compound	space group	theory	result
ordered In0.5Ga0.5As	Pna2_1	r2SCAN+rVV10	density 5.52 g/cm³; energy above competing phases 16 meV/atom; cohesive energy 3.33 eV/atom
BaSrC3	P-1	DFT-r2SCAN	density 4.57 g/cm³; cohesive energy 5.46 eV/atom
Ag3SiO4	C2/c	DFT-r2SCAN	density 6.43 g/cm³; energy above competing phases 15 meV/atom; cohesive energy 4.30 eV/atom; states at Fermi level 0.43 per eV per atom
PtHf7V8W4O48	P1	DFT-r2SCAN	density 4.77 g/cm³; energy above competing phases 23 meV/atom; cohesive energy 6.53 eV/atom
KMo4O8	I4/m	r2SCAN+U+rVV10	density 5.38 g/cm³; energy above competing phases 34 meV/atom; states at Fermi level 0.23 per eV per atom
SrZn4S5	P2_13	r2SCAN+rVV10	density 4.07 g/cm³; energy above competing phases 87 meV/atom; cohesive energy 3.60 eV/atom
ThN2 (thorium dinitride)	C2/m	DFT-r2SCAN	density 9.23 g/cm³; energy above competing phases 42 meV/atom; cohesive energy 6.57 eV/atom
PbBi2O4	C2	optB86b-vdW	density 8.84 g/cm³
BiHf7Si7BO32	Pmm2	r2SCAN+rVV10	density 7.09 g/cm³; energy above competing phases 41 meV/atom; cohesive energy 7.00 eV/atom
HgSn13Se26	R-3	r2SCAN+rVV10	density 5.91 g/cm³; energy above competing phases 32 meV/atom; cohesive energy 3.30 eV/atom
KThIr3Si3	P4/nmm	r2SCAN+rVV10	density 9.09 g/cm³; energy above competing phases 14 meV/atom; cohesive energy 6.45 eV/atom; states at Fermi level 0.30 per eV per atom
BaMgSb	I4/mmm	r2SCAN+rVV10	density 4.83 g/cm³; energy above competing phases 87 meV/atom; cohesive energy 3.15 eV/atom; states at Fermi level 0.10 per eV per atom
Cs2RbBi2Ta3O12	Cm	r2SCAN+rVV10	density 6.47 g/cm³; energy above competing phases 66 meV/atom; cohesive energy 5.78 eV/atom
AlV2Se4	P2_1/m	r2SCAN+rVV10	density 4.98 g/cm³; energy above competing phases 30 meV/atom; cohesive energy 4.49 eV/atom; states at Fermi level 0.44 per eV per atom
CaMgCl4	P2/m	r2SCAN+rVV10	density 2.36 g/cm³; energy above competing phases 31 meV/atom; cohesive energy 4.03 eV/atom
VOsIrZn	P4/nmm	DFT-r2SCAN	density 15.33 g/cm³; energy above competing phases 1 meV/atom; cohesive energy 5.71 eV/atom; states at Fermi level 0.15 per eV per atom